compound, space group, case, theory, interlayer binding energy (HSE06+MBD-FI) [meV Å⁻²]
PbS, Cmcm, "scheme: MBD-FI, parts: layers", HSE06+MBD-FI (on r²SCAN+rVV10's structures), 22.0